{"compound": "CaMg2Ni9(02-21)", "space_group": "No. 166", "method": "r2SCAN", "remark": "on (02−21), with the saddle 1.43 eV below the gas", "barrier to splitting gaseous CO2 in r2SCAN [eV]": 0.00}
{"compound": "Dy3U2Ru4(001)", "space_group": "No. 12", "method": "r2SCAN", "work function [eV]": 3.43}
{"compound": "Na2PdS2(021)", "space_group": "No. 36", "method": "r2SCAN", "surface energy [J/m²]": 0.44}
{"compound": "stannite Cu2BeSnSe4", "method": "the study of doping limits (r²SCAN+rVV10, against HSE06's band edges)", "p-type doping limit above the valence-band top [eV]": -0.13, "n-type doping limit below the conduction-band bottom [eV]": 0.16, "higher doping limit [eV]": 0.16}
{"compound": "TaNb6Ga", "space_group": "No. 200", "method": "r2SCAN", "net moment [μB per atom]": 0.00}
{"compound": "Ba3SnO4", "space_group": "No. 31", "system": "H interstitial (H_i)", "method": "r²SCAN, against HSE06's band edges", "defect's donor level, below the conduction-band bottom [eV]": 1.13, "defect's deepest level, from the nearer band edge [eV]": 1.13, "defect's acceptor level, above the valence-band top [eV]": 1.77, "formation energy of interstitial H⁺ at the valence-band top, from H2 gas [eV]": -1.27}
{"compound": "Mg2CdS3", "space_group": "No. 43", "method": "r²SCAN+rVV10", "density [g/cm³]": 3.07, "energy above competing phases [meV/atom]": 37, "cohesive energy [eV/atom]": 3.72}
{"compound": "Cu8In7SbSe8S8(22-1)", "space_group": "No. 5", "method": "r2SCAN", "surface energy [J/m²]": 0.36}